Calculated properties

* amorphous 3:1:1 indium-gallium-zinc oxide, In atom (bonded to 5 O; 3.49 Å from the defect) at an O vacancy (charge +2; the missing O was bonded to 4 In; nearest metals In at 2.2 Å, In at 2.4 Å, In at 2.5 Å, In at 2.8 Å and Zn at 3.3 Å): HSE06 on r2SCAN geometries (remark: such values missed their lab check, which had only other elements; a learned potential made the glass; includes a lasting rearrangement of the glass) quadrupole coupling C_Q of ¹¹⁵In -373 MHz
* amorphous indium-gallium oxide (2:1 In:Ga), In atom (bonded to 5 O; 3.82 Å from the defect) at interstitial H (charge +1; as a hydroxyl; nearest metals Ga at 2.4 Å, In at 2.6 Å, Ga at 2.9 Å, In at 2.9 Å and In at 3.1 Å): LAK on r2SCAN geometries (remark: such values missed their lab check, which had only other elements; a learned potential made the glass) quadrupole coupling C_Q of ¹¹⁵In 166 MHz
* amorphous In-Ga-Zn oxide (In:Ga:Zn = 2:3:1), In atom (bonded to 6 O; 2.71 Å from the defect) at interstitial H (charge +1; as a hydroxyl; nearest metals Ga at 2.6 Å, Ga at 2.6 Å, In at 2.7 Å, Zn at 2.8 Å and Ga at 2.8 Å): HSE06 on r2SCAN geometries (remark: such values missed their lab check, which had only other elements; a learned potential made the glass; includes a lasting rearrangement of the glass) quadrupole coupling C_Q of ¹¹⁵In 149 MHz
* amorphous indium-zinc oxide (1:2 In:Zn), In atom (bonded to 5 O; 3.49 Å from the defect) at an O vacancy holding one H (charge -1; as H on metal; the missing O was bonded to 2 In and 2 Zn; nearest metals Zn at 1.9 Å, In at 2.1 Å, Zn at 2.4 Å, In at 2.5 Å and Zn at 2.9 Å): r²SCAN (remark: such values missed their lab check, which had only other elements; a learned potential made the glass; it may ionize in a larger cell; metals trap two of the electrons, and in HSE06 such forms are almost never as stable as charge +1; includes a lasting rearrangement of the glass) quadrupole coupling C_Q of ¹¹⁵In -234 MHz, field-gradient asymmetry η 0.76
* amorphous In-Ga oxide (In:Ga = 1:5), In atom (bonded to 6 O; 3.89 Å from the defect) at an O vacancy (charge 0; the missing O was bonded to 1 In and 2 Ga; nearest metals Ga at 1.5 Å, Ga at 1.7 Å, In at 2.2 Å, Ga at 3.5 Å and Ga at 3.6 Å): HSE06 on r2SCAN geometries (remark: such values missed their lab check, which had only other elements; a learned potential made the glass) quadrupole coupling C_Q of ¹¹⁵In 263 MHz
* amorphous InGaZnO4 (cooled at 3 K/ps), In atom (bonded to 5 O at 2.05 to 2.36 Å), defect-free, quenched sample 6: LAK on r2SCAN geometries (remark: such values missed their lab check, which had only other elements; a learned potential made the glass) quadrupole coupling C_Q of ¹¹⁵In 198 MHz
* amorphous indium-zinc oxide (5:1 In:Zn), In atom (bonded to 6 O at 2.06 to 2.45 Å), pristine structure from quench run 5: r2SCAN with semicore states (remark: such values missed their lab check, which had only other elements; a learned potential made the glass) quadrupole coupling C_Q of ¹¹⁵In 321 MHz
* amorphous 5:1:3 indium-gallium-zinc oxide, In atom (bonded to 6 O; to 5 O without the defect; 3.60 Å from the defect) at interstitial H (charge -1; as H on metal; nearest metals Zn at 1.7 Å, Zn at 1.9 Å, In at 2.3 Å, Ga at 2.4 Å and Zn at 3.1 Å): LAK on r2SCAN geometries (remark: such values missed their lab check, which had only other elements; a learned potential made the glass; usually not the lowest form at this charge) quadrupole coupling C_Q of ¹¹⁵In 144 MHz
* amorphous 3:2:1 indium-gallium-zinc oxide, In atom (bonded to 5 O and 1 H; to 6 O without the defect; 2.26 Å from the defect) at an O vacancy holding one H (charge +1; as H on metal; the missing O was bonded to 2 In, 1 Ga and 1 Zn; nearest metals Ga at 1.9 Å, Zn at 2.1 Å, In at 2.3 Å, In at 2.7 Å and In at 3.2 Å): LAK on r2SCAN geometries (remark: such values missed their lab check, which had only other elements; a learned potential made the glass) quadrupole coupling C_Q of ¹¹⁵In 291 MHz
* amorphous indium-zinc oxide (2:1 In:Zn), In atom (bonded to 6 O; 3.00 Å from the defect) at an O vacancy with one H 3.1 Å away (charge -1; as H on metal; the missing O was bonded to 3 In; the metals nearest to the vacant site are In at 1.5 Å, In at 2.1 Å, In at 2.4 Å, Zn at 2.4 Å and In at 3.6 Å): LAK on r2SCAN geometries (remark: such values missed their lab check, which had only other elements; a learned potential made the glass; it may ionize in a larger cell; metals trap two of the electrons, and in HSE06 such forms are almost never as stable as charge +1; includes a lasting rearrangement of the glass) quadrupole coupling C_Q of ¹¹⁵In -205 MHz
* amorphous 2:1:3 indium-gallium-zinc oxide, In atom (bonded to 6 O; 3.96 Å from the defect) at an O vacancy holding one H (charge +1; as H on metal; the missing O was bonded to 1 Ga and 3 Zn; nearest metals Zn at 1.8 Å, Zn at 2.0 Å, Zn at 2.3 Å, Ga at 2.9 Å and Zn at 3.4 Å): HSE06 on r2SCAN geometries (remark: such values missed their lab check, which had only other elements; a learned potential made the glass) quadrupole coupling C_Q of ¹¹⁵In 184 MHz
* amorphous In2O3, In atom (bonded to 6 O; 3.77 Å from the defect) at an O vacancy with one H 2.1 Å away (charge -1; as H on metal; the missing O was bonded to 3 In; the metals nearest to the vacant site are In at 1.6 Å, In at 1.8 Å, In at 2.1 Å, In at 3.6 Å and In at 3.8 Å): r²SCAN (remark: such values missed their lab check, which had only other elements; a learned potential made the glass; it may ionize in a larger cell; metals trap two of the electrons, and in HSE06 such forms are almost never as stable as charge +1) quadrupole coupling C_Q of ¹¹⁵In 149 MHz, field-gradient asymmetry η 0.55
* amorphous indium-gallium oxide (3:1 In:Ga), In atom (bonded to 6 O; 3.97 Å from the defect) at an O vacancy (charge 0; the missing O was bonded to 2 In and 1 Ga; nearest metals In at 1.9 Å, In at 2.1 Å, Ga at 2.1 Å, In at 3.4 Å and In at 3.5 Å): HSE06 on r2SCAN geometries (remark: such values missed their lab check, which had only other elements; a learned potential made the glass; it may ionize in a larger cell) quadrupole coupling C_Q of ¹¹⁵In 157 MHz
* amorphous 4:1:1 indium-gallium-zinc oxide, In atom (bonded to 4 O at 2.06 to 2.09 Å), pristine structure from quench run 7: r2SCAN with semicore states (remark: such values missed their lab check, which had only other elements; a learned potential made the glass) quadrupole coupling C_Q of ¹¹⁵In -184 MHz
* amorphous In-Ga-Zn oxide (In:Ga:Zn = 2:1:1), In atom (with a share of the trapped electrons; neighbours O at 2.08, 2.15 and 2.18 Å; nearest metal In at 2.85 Å; 2.3 Å from the defect) at an O vacancy holding one H (charge -1; as H on metal; the missing O was bonded to 1 In and 2 Ga; nearest metals Ga at 1.9 Å, Ga at 2.0 Å, In at 2.3 Å, In at 3.0 Å and Zn at 3.5 Å): r²SCAN (remark: such values missed their lab check, which had only other elements; a learned potential made the glass; it may ionize in a larger cell; metals trap two of the electrons, and in HSE06 such forms are almost never as stable as charge +1; the sign means little, as η is near 1) quadrupole coupling C_Q of ¹¹⁵In -152 MHz, field-gradient asymmetry η 0.97
* amorphous 10:1:1 indium-gallium-zinc oxide, In atom (bonded to 6 O; 3.57 Å from the defect) at an O vacancy with one H 3.3 Å away (charge -1; as H on metal; the missing O was bonded to 2 Ga and 1 Zn; the metals nearest to the vacant site are Ga at 1.6 Å, In at 2.0 Å, Ga at 2.2 Å, Zn at 3.3 Å and In at 3.7 Å): HSE06 on r2SCAN geometries (remark: such values missed their lab check, which had only other elements; a learned potential made the glass; it may ionize in a larger cell; metals trap two of the electrons, and in HSE06 such forms are almost never as stable as charge +1; includes a lasting rearrangement of the glass) quadrupole coupling C_Q of ¹¹⁵In 155 MHz